* YMnVSi2 (I-4m2), (100) surface, 7.6 Å film: r2SCAN (remark: doubtful) E_vac − EF 4.06 eV